Simulation summary

NbW7 [P4/mmm, No. 123], external pressure of 16 GPa by SevenNet-0 (machine-learned potential) -> volume 15.6 A^3/atom